Simulation summary

DFT-PBEsol predicts that Zr<sub>2</sub>FeZn<sub>3</sub> [P6<sub>3</sub>/mmc] (remark: without LO-TO splitting) has a highest phonon wavenumber at q = 0 (without LO–TO splitting) of 302 cm-1.
DFT-r2SCAN gives CrMo4Ni [P3m1] a calculated VBM–CBM gap of 0.00 eV.
HSE12 predicts that AlB<sub>3</sub>As<sub>4</sub> [R3m] has a calculated lowest direct band-gap energy E<sub>dir</sub> of 1.973 eV.
MS1 gives InGeP [R3m] a formation energy of 0.12 eV per atom.
PBEsol+DMFT gives AuCuFe2O4 [P-6m2] (-1.2% biaxial strain in the (0001) plane) a maximum long-time d-shell magnetic moment in the paramagnetic phase of 4.733 Bohr magnetons and a max. instantaneous d moment of 4.758 Bohr magnetons.
MACE-MPA-0 (machine-learned potential) gives RhCd<sub>3</sub>Cu<sub>4</sub> [I4/mmm] a volume per atom of 15.4 A^3/atom.
HSEsol gives Pt4CoNi5 [P4/mmm] a calculated VBM–CBM gap of 0.00 eV.
DFT-HSE06 gives Ta [Im-3m] a DOS within ~0.2 eV of E<sub>F</sub> of 1.022 states/eV per atom and an average electron speed at the Fermi level of 7.443 10⁵ m/s.
HSE06+D3 predicts that LaGeTe3 [P-31m] (on the lattice of LaSiTe3) has a calculated lowest direct band-gap energy E<sub>dir</sub> of 1.569 eV.
PET-OMat-S (machine-learned potential) gives Ni7Ag [Fm-3m] a speed of sound (longitudinal, polycrystalline) of 5.604 km/s, a transverse wave speed c<sub>T</sub> in a polycrystalline solid of 2.942 km/s and an elastic Debye temperature θ<sub>D</sub> of 432.6 K.
PET-OMat-S (machine-learned potential) gives HfSnVS<sub>6</sub> [P312] (remark: doubtful: it includes the strain energy of another functional's geometry) a formation energy of -0.84 eV per atom.
rMS-RPBEl predicts that RuCoNiCu<sub>2</sub>Al<sub>5</sub> [Amm2] (-1.2% [001] uniaxial strain) has a DOS within ~0.2 eV of E<sub>F</sub> of 0.255 states/eV per atom, a spin polarisation near the Fermi level of 9.98 % and a largest on-site spin moment of 0.575 Bohr magnetons.
DFT-HSE06 gives Mg<sub>2</sub>Cd<sub>3</sub>S<sub>4</sub>Te [R3m] a calculated lowest direct band-gap energy E<sub>dir</sub> of 1.260 eV and a hole conductivity effective mass (directional harmonic mean) of 0.465 m0.
DFT-PBEsol gives Co<sub>5</sub>Ir [P4/mmm] a formation energy of 0.07 eV per atom.
r²SCAN+rVV10 predicts that Co4ZnIn3 [P4/mmm] has a volume per atom of 13.7 A^3/atom.
HSE12 predicts that TeSe<sub>2</sub> [P4<sub>1</sub>2<sub>1</sub>2] has a calculated VBM–CBM gap of 1.39 eV.
GAM gives Ca<sub>3</sub>Ga<sub>4</sub>Si<sub>2</sub> [C2/m] (+2% [100] uniaxial strain) a DOS within ~0.2 eV of E<sub>F</sub> of 0.318 states/eV per atom.
Measurements on LaPt (Cmcm) find a formation enthalpy of -199 kJ/mol (298 K, high temperature calorimetry). DFT-PBEsol gives LaPt [P63/mmc] a formation energy of -1.05 eV per atom.
PET-OMat-S (machine-learned potential) gives Ta<sub>3</sub>Ru<sub>4</sub>Zn [R-3m] (at the lattice parameters of V<sub>3</sub>Ru<sub>4</sub>Zn) a B<sub>0</sub> of 411 GPa.
PET-OMat-S (machine-learned potential) predicts that Cd<sub>4</sub>TaNbO<sub>9</sub> [P3c1] has a C<sub>44</sub> of 25.73 GPa, a Poisson's ratio (Voigt–Reuss–Hill average) of 0.373, a speed of sound (longitudinal, polycrystalline) of 5.013 km/s, a transverse wave speed c<sub>T</sub> in a polycrystalline solid of 2.259 km/s and an elastic Debye temperature θ<sub>D</sub> of 317.8 K.
MACE-MPA-0 (machine-learned potential) gives Ni<sub>4</sub>Au<sub>2</sub>CuAgPb<sub>8</sub> [C2/m] (at a pressure of 1 GPa) a volume per atom of 21.9 A^3/atom.
SevenNet-0 (machine-learned potential) gives Au<sub>2</sub>Cr<sub>2</sub>O<sub>7</sub> [C2/m] (remark: doubtful: it relaxed to a cell whose proportions differ from the given one's by over 8%; without LO-TO splitting) a highest phonon wavenumber at q = 0 (without LO–TO splitting) of 626 cm-1.
MACE-MPA-0 (machine-learned potential) gives NbRuIr<sub>2</sub> [P4/mmm] a B<sub>0</sub> of 339 GPa.
DFT-r2SCAN gives Cu<sub>2</sub>MgCl<sub>4</sub> [Aem2] (remark: doubtful: it includes the strain energy of another functional's geometry) an energy relative to the I-42m ordering of 19.79 meV per atom.